First-principles data

Task: estimate the PET-OMat-S (machine-learned potential) result for Mo2Re2S3Te5 [P3m1] (remark: doubtful: it includes the strain energy of another functional's geometry).
Answer: E_form -0.19 eV/atom

Q: What does SOGGA give for Al₃In₄As₆Sb [R3m]?
A: The E_form is -0.17 eV/atom.

Task: estimate the HSE06 result for Al₂CuPSe₂ [I-4m2] (remark: doubtful: it includes the strain energy of another functional's geometry).
Answer: E_form -0.78 eV/atom

Q: What does PBEsol give for AlFe₃Nb₂ [P4/mmm]?
A: The E_form is -0.24 eV/atom.

Task: estimate the SOGGA result for MnFe4Co15 [P4/mmm] (remark: doubtful: it includes the strain energy of another functional's geometry).
Answer: E_form 0.07 eV/atom

Q: What does PBEsol give for Hf2ZrTi3Ge2Si [Amm2]?
A: The E_form is -0.81 eV/atom.

Q: What does PET-OMat-S (machine-learned potential) give for Al₆CuPt [P4/mmm]?
A: The E_form is -0.29 eV/atom.

Q: What does RPA@r²SCAN give for Zr₂TiC₂ [Immm]?
A: The E_form is -0.76 eV/atom.

Task: estimate the PET-OMat-S (machine-learned potential) result for InPt₂Ca₂ [Immm].
Answer: E_form -0.88 eV/atom

Q: What does PBEsol give for CrNi3 [I4/mmm]?
A: The E_form is -0.02 eV/atom.

Task: estimate the LDA result for In₂HgO₄ [Fd-3m].
Answer: E_form -1.54 eV/atom

Q: What does BEEF-vdW give for Pt₂VSSe₅ [P3m1] (remark: doubtful: it relaxed to a cell whose proportions differ from the given one's by over 8%)?
A: The E_form is -0.42 eV/atom.

Task: estimate the RPA@r²SCAN result for Ni₃TiSiGe [P-6m2].
Answer: E_form -0.18 eV/atom

Q: What does LDA give for Ga₂InZn₃Pt₈Ti₂ [I4/mmm] (remark: doubtful: it includes the strain energy of another functional's geometry)?
A: The E_form is -0.63 eV/atom.

Q: What does PBEsol give for HfAgBaLiS₄ [P-42c]?
A: The E_form is -1.38 eV/atom.

Q: What does r2SCAN give for AlWO₄ [Cm]?
A: The E_form is -2.59 eV/atom.